Simulation summary

| compound | symmetry | case | method | onset of strong absorption (10 per μm) [eV] | reflectance at 589 nm [%] | refractive index at 589 nm | extinction coefficient at 589 nm | refractive index at 193 nm | extinction coefficient at 193 nm |
|---|---|---|---|---|---|---|---|---|---|
| BiBr₆InRb₂ | Fm3̄m | using the Rb₂InBiI₆ cell parameters | evGW0@r²SCAN | 3.742 | 9.762 | 1.909 | 0.000 | 1.079 | 1.012 |